First-principles data

Q: What does r2SCAN+rVV10 give for Rb3Np2PuS6 (C2/m)?
A: The calculated band gap is 0.65 eV.